With HISS, we obtain for a missing oxygen atom near the interface of o-HfO2(100) on a-SiO2 (1.9 Å deep in the a-SiO2 layer measured from interface 1, bonded to 2 Si) (remark: one site in one model; shallow levels aren't counted; the defect moves or rebonds away from this site) a stable charge with the Fermi level at the VBM of orthorhombic HfO2 of 2 e and a stable charge with the Fermi level at the CBM of orthorhombic HfO2 of 0.00 e.